Computed values

When the decomposition of MoBr2* to MoBr* + Br* over silicon-terminated tetragonal MoSi2(112) with preadsorbed oxygen (12.1 atoms/nm²) (surface cell area 1.24 nm²) is calculated with optB88-vdW//rev-vdW-DF2 (remark: the same calculation in rev-vdW-DF2 missed its lab check on clean surfaces' barriers; the surface itself rearranges; the layer rearranges into a higher form than its reference, and a lower one may exist; the layer has a lower arrangement that the search missed; the saddle has no imaginary mode on a rigid slab; may include a further rebuilding of the surface), the Ea,rev (from separately adsorbed products) is 0.96 eV.

We ran RPBE//rev-vdW-DF2 on SiH3CH3(ads) → CH3(ads) + SiH3(ads) on CoSi2(111) (Si termination, Si precoverage 16.1 nm⁻²) (surface cell area 1.12 nm²) and found that its Ea,rev (from separately adsorbed products) is 2.55 eV, its ETS relative to the gas-phase reactant is 1.90 eV and its ETS(covered) − ETS(clean), both relative to the gas phase is -0.20 eV.

We ran RPBE//rev-vdW-DF2 on SiH4* + F* → SiH3* + HF* on Ru(0001) (11.8 F/nm² precoverage) (surface cell area 1.02 nm²) (remark: an adsorbed state may be short-lived; the barrier may be too high, as the path starts above the reactants' lowest state; only an estimate, as no saddle converged) and found that its Ea,rev (from separately adsorbed products) is 2.97 eV.

We ran rev-vdW-DF2 on the surface reaction CH3OH_ads → CH2OH_ads + H_ads on Ir(211) with 9.1 × 10¹⁴ cm⁻² of preadsorbed CO (surface cell area 1.09 nm²) (remark: this method missed its lab check on clean surfaces' barriers; the layer rearranges into a higher form than its reference, and a lower one may exist) and found that its Ea,rev (from separately adsorbed products) is 0.64 eV.

When the reaction AlH(CH3)2* → AlH(CH3)* + CH3* on the Al/Ni termination of NiAl(110) precovered by Cp at 2.4 per nm² (surface cell area 1.64 nm²) is calculated with RPBE//rev-vdW-DF2 (remark: the search may have missed a lower arrangement of the layer), the Ea,rev (from separately adsorbed products) is 0.28 eV.

We ran optB88-vdW//rev-vdW-DF2 on the elementary step CH3CH2I* → CH2CH2I* + H* on Rh(111) precovered with 1.9 cyclopentadienyl groups per nm² (surface cell area 1.57 nm²) (remark: the same calculation in rev-vdW-DF2 missed its lab check on clean surfaces' barriers; an adsorbed state may be short-lived; only an estimate, as no saddle converged; further bonds break past the saddle) and found that its Ea,rev (from separately adsorbed products) is 0.72 eV.

When the reaction SiH4* → SiH3* + H* on Mo(321) precovered with 10.8 F per nm² (1.11 nm² cell) is calculated with rev-vdW-DF2 (remark: this method missed its lab check on clean surfaces' barriers; the layer rearranges into a higher form than its reference, and a lower one may exist; the saddle has no imaginary mode on a rigid slab), the Ea,rev (from separately adsorbed products) is 0.40 eV.

When the reaction Si3H8* → SiH3SiH2SiH2* + H* on Si-terminated NiSi2(111) precovered with 15.6 Ni per nm² (1.15 nm² cell) is calculated with optB88-vdW//rev-vdW-DF2 (remark: the same calculation in rev-vdW-DF2 missed its lab check on clean surfaces' barriers; an adsorbate has partly split; an adsorbed state may be short-lived), the Ea,rev (from separately adsorbed products) is 0.69 eV.

When the reaction Al(CH3)3* → Al(CH3)2* + CH3* on Al-terminated RuAl(100) precovered with 1.9 PF3 per nm² (1.07 nm² cell) is calculated with RPBE//rev-vdW-DF2, the Ea,rev (from separately adsorbed products) is 0.51 eV, the ETS relative to the gas-phase reactant is 0.07 eV and the ETS(covered) − ETS(clean), both relative to the gas phase is -0.23 eV.

When H loss from SiH2I2* to give SiHI2* and H* on the Si-terminated (110) facet of Mo3Si already carrying 8.9 Cl adatoms per nm² (surface cell area 1.35 nm²) is calculated with rev-vdW-DF2 (remark: this method missed its lab check on clean surfaces' barriers; the surface itself rearranges; the barrier may be too high, as the path starts above the reactants' lowest state; the layer rearranges into a higher form than its reference, and a lower one may exist), the Ea,rev (from separately adsorbed products) is 1.65 eV.

We ran r²SCAN+rVV10//rev-vdW-DF2 on SiH3Cl* dissociating into SiH2Cl* and H* on Ru/Si-terminated RuSi (CsCl type) (110) precovered with 6.2 CO per square nanometre (surface cell area 0.97 nm²) (remark: the same calculation in rev-vdW-DF2 missed its lab check on clean surfaces' barriers) and found that its Ea,rev (from separately adsorbed products) is 1.07 eV, its ETS relative to the gas-phase reactant is -0.60 eV and its ETS(covered) − ETS(clean), both relative to the gas phase is 0.87 eV.

We ran RPBE//rev-vdW-DF2 on the reaction SiH3Cl* → SiH3* + Cl* on Ni/Si-terminated NiSi(111) precovered with 1.9 acac per nm² (1.54 nm² cell, acac: acetylacetonate) (remark: getting through the layer probably has a higher barrier) and found that its Ea,rev (from separately adsorbed products) is 1.44 eV and its ETS relative to the gas-phase reactant is 0.69 eV.

When Si3H8(ads) → SiH3SiH2(ads) + SiH3(ads) on the Si-terminated (10-12) surface of TaSi2 at a CH3 precoverage of 7.9 nm⁻² (surface cell area 1.53 nm²) is calculated with r²SCAN+rVV10//rev-vdW-DF2 (remark: the same calculation in rev-vdW-DF2 missed its lab check on clean surfaces' barriers; the surface itself rearranges; the layer rearranges into a higher form than its reference, and a lower one may exist; an adsorbed state may be short-lived; the layer has a lower arrangement that the search missed; counts from the reactant's rearranged layer; the top may be too high, as its layer is in a higher form than the reactant's; further bonds break past the saddle), the Ea,rev (from separately adsorbed products) is 2.28 eV.

When the SiH3Cl* → SiH2Cl* + H* step on PtSi(011) with Si termination, axes b < a < c, and 17.7 Pt per nm² preadsorbed (surface cell area 1.58 nm²) is calculated with rev-vdW-DF2 (remark: this method missed its lab check on clean surfaces' barriers; an adsorbed state may be short-lived; the path may rise further; only an estimate, as no saddle converged; further bonds break past the saddle; the top lies below the separated reactants or products), the Ea,rev (from separately adsorbed products) is 1.23 eV.

We ran r²SCAN+rVV10//rev-vdW-DF2 on SiH2I2* → SiH2I* + I* on Si-terminated tetragonal WSi2(112) with 14.5 preadsorbed Si atoms/nm² (surface cell area 1.24 nm²) (remark: the same calculation in rev-vdW-DF2 missed its lab check on clean surfaces' barriers; an adsorbed state may be short-lived; the barrier may be far too high, as the path may not begin at the reactant's lowest pose; the search may have missed a lower arrangement of the layer) and found that its Ea,rev (from separately adsorbed products) is 1.88 eV.

We ran RPBE//rev-vdW-DF2 on the reaction Co(CO)(NO)* → Co(NO)* + CO* on Al/Co-terminated CoAl(110) precovered with 11.0 O per nm² (surface cell area 0.91 nm²) (remark: may include the slab's own magnetism; the surface itself rearranges; the layer rearranges into a higher form than its reference, and a lower one may exist; the program warned about an electronic state) and found that its Ea,rev (from separately adsorbed products) is 1.22 eV.